| Formula | Case | Functional | Remark | avg. phonon-defect relaxation rate 1/τ$_{def}$ (f = 0.5 THz) [ns⁻¹] | avg. phonon-defect relaxation rate 1/τ$_{def}$ (f = 1 THz) [ns⁻¹] | avg. phonon-defect relaxation rate 1/τ$_{def}$ (f = 1.5 THz) [ns⁻¹] | avg. phonon-defect relaxation rate 1/τ$_{def}$ (f = 2 THz) [ns⁻¹] | avg. phonon-defect relaxation rate 1/τ$_{def}$ (f = 3 THz) [ns⁻¹] |
|---|---|---|---|---|---|---|---|---|
| indium phosphide | Na in an interstitial position (Na$_{\mathrm{i}}$), q = +1, n$_{def}$ = 1 × 10²⁰ cm⁻³, no scattering by free carriers | r2SCAN + T-matrix and Boltzmann transport | this method missed its lab check on dopants that give free carriers; the defect's scattering is probably a little low | 0.020 | 0.61 | 7.6 | 46 | 98 |